First-principles data

According to r²SCAN+rVV10, Au3 Bi2 K3 (space group R-3m) has a formation energy per atom of -0.42 eV atom⁻¹.
At the r²SCAN level, Ge2 La2 Pd1 (space group I4_1md) shows a formation energy per atom of -0.96 eV atom⁻¹.
According to r²SCAN+rVV10, Sn3S5 (space group Cmcm) has a formation energy per atom of -0.45 eV atom⁻¹.
According to HSE06, βII-lithium manganese silicate has a formation energy per atom of -2.49 eV atom⁻¹.
At the r²SCAN level, H6 Ir1 Li1 Mg1 (space group F-43m) shows a formation energy per atom of -0.49 eV atom⁻¹.
According to r²SCAN+rVV10, Pd2 S1 (space group I4_1/a) has a formation energy per atom of -0.29 eV atom⁻¹.
At the r²SCAN+rVV10 level, InHfPSe6 (space group P-1) shows a formation energy per atom of -0.71 eV atom⁻¹.
At the r²SCAN+rVV10 level, Ge1 Mo1 S4 Ti1 (space group P1) shows a formation energy per atom of -0.99 eV atom⁻¹.
At the r²SCAN+rVV10 level, Bi2SiTe5 (space group P1) shows a formation energy per atom of -0.20 eV atom⁻¹.
According to r²SCAN+rVV10, Cu1 Li3 Te2 (space group P-4m2) has a formation energy per atom of -0.84 eV atom⁻¹.
According to r²SCAN+U, Mg3 Ni1 O4 (space group Pm-3m) has a formation energy per atom of -2.61 eV atom⁻¹.
According to r²SCAN+U, Cu1 Ni2 O5 Pt1 (space group Imma) has a formation energy per atom of -0.94 eV atom⁻¹.
According to r²SCAN, Cr4GaC2As (space group P63/mmc) has a formation energy per atom of -0.08 eV atom⁻¹.
According to r²SCAN, chalcopyrite-type LiPN2 has a formation energy per atom of -0.96 eV atom⁻¹.
At the r²SCAN level, B1 Be7 P3 (space group P222_1) shows a formation energy per atom of -0.22 eV atom⁻¹.
At the r²SCAN level, Co1 Hf1 V2 (space group R3m) shows a formation energy per atom of -0.15 eV atom⁻¹.
At the r²SCAN+U+rVV10 level, scacchite (manganese(II) chloride) shows a formation energy per atom of -1.64 eV atom⁻¹. Experiment gives MnCl2 (R-3m) a formation enthalpy of -1.663 eV/atom (scacchite, 298.15 K).
At the r²SCAN level, S4 Sc2 Zn1 (space group Pnma) shows a formation energy per atom of -1.82 eV atom⁻¹.
According to r²SCAN, Ga1 In1 O5 Sn1 (space group P2/m) has a formation energy per atom of -1.92 eV atom⁻¹.
According to r²SCAN+rVV10, CSb7 (space group P2/m) has a formation energy per atom of 0.02 eV atom⁻¹.
At the r²SCAN+rVV10 level, Cr1 Pd1 Se3 (space group P-3) shows a formation energy per atom of -0.55 eV atom⁻¹.
At the r²SCAN level, Na1 Pd2 (space group Fd-3m) shows a formation energy per atom of -0.18 eV atom⁻¹.
At the r²SCAN level, Mn8 Si1 (space group Fmm2) shows a formation energy per atom of -0.07 eV atom⁻¹.
At the r²SCAN level, Cd4BeO5 (space group P21) shows a formation energy per atom of -1.47 eV atom⁻¹.
At the r²SCAN+U level, Ba1 Ni1 O4 Y1 (space group P4/mmm) shows a formation energy per atom of -2.51 eV atom⁻¹.
According to r²SCAN, Fe5 P3 W1 (space group Amm2) has a formation energy per atom of -0.27 eV atom⁻¹.
According to r²SCAN+U+rVV10, Bi1 Co1 Ge1 O5 (space group P2_1/c) has a formation energy per atom of -1.55 eV atom⁻¹.
At the r²SCAN level, HfVZn2 (space group R-3m) shows a formation energy per atom of -0.22 eV atom⁻¹.
According to r²SCAN+rVV10, F8 Sb1 V1 (space group P2_1) has a formation energy per atom of -2.81 eV atom⁻¹.
At the r²SCAN level, C1 Cr1 Ti3 (space group P2_1/m) shows a formation energy per atom of -0.40 eV atom⁻¹.
According to r²SCAN+rVV10, S5 Sb1 Sc1 Sn1 (space group Pnma) has a formation energy per atom of -0.95 eV atom⁻¹.
At the r²SCAN level, Mo1 P2 Ti1 (space group Imm2) shows a formation energy per atom of -0.98 eV atom⁻¹.